{"compound": "HfSeS", "space_group": "P-3m1", "method": "r²SCAN", "E_f [eV atom⁻¹]": -1.67}
{"compound": "Sm2Ti3O9", "space_group": "P-3c1", "method": "r²SCAN", "E_f [eV atom⁻¹]": -3.51}